## Tl$_2$HgSe$_4$ in #82
r2SCAN+rVV10 results
calculated energy gap: 0.16 eV

## Ni$_2$SeBr$_2$ in #164
HSE06+D3 results
volume per atom: 20.0 Å3/atom

## NH4SnI5 in P-42m
r2SCAN results
volume per atom: 38.0 Å3/atom

## Rh$_3$Ga in #221
r2SCAN results
ρ$_{calc}$: 11.40 g cm⁻³
decomposition energy (negative if stable): 88 meV atom⁻¹
cohesive energy per atom: 5.07 eV atom⁻¹
DOS(E$_F$): 1.02 per eV per atom

## KOs$_2$O$_5$(OH) in #5
r2SCAN+rVV10 results
maximal altermagnetic spin-splitting energy: 0.36 eV
average altermagnetic spin splitting: 0.079 eV
altermagnetic (AM) stabilisation energy ΔE = min(E$_{non}$-AM) − min(E$_{AM}$): 3.0 meV per magnetic atom

## NaCrW$_2$O$_8$ in #13
r2SCAN+U results
calculated energy gap: 2.41 eV

## Sc(CN$_2$)F in #10
r2SCAN results
shear modulus of elasticity: 27 GPa
Young's modulus: 71 GPa

## LiOsO$_2$F$_2$ in #109
a study of an altermagnet's splitting in HSE06 (with r2SCAN's k-mesh correction) results
HSE06 mean altermagnetic band splitting: 0.265 eV

## CrAsTe$_3$ in #12
r2SCAN+rVV10 results
ρ$_{calc}$: 6.19 g cm⁻³
cohesive energy per atom: 3.11 eV atom⁻¹

## RbLaMg7As6 in R3
r2SCAN with spin-orbit coupling results
Δ$_{SO}$ (r2SCAN+SOC): 0.267 eV
VBM spin splitting (r2SCAN): 5 meV
Rashba parameter at the VBM (r2SCAN): 0.14 eV Å
proportion of spin along one axis at the top of the valence band (r2SCAN meta-GGA): 46 %
r²SCAN-calculated overall uniaxial share of spin polarisation at the valence band edge: 38 %

## ScTi$_3$CN$_3$ in #221
r2SCAN results
shear modulus of elasticity: 204 GPa
Young's modulus: 487 GPa

## NaPS2 in Cm
HSE06 results
calculated E$_g$^dir: 1.66 eV
ρ$_{calc}$: 2.20 g cm⁻³
decomposition energy (negative if stable): 264 meV atom⁻¹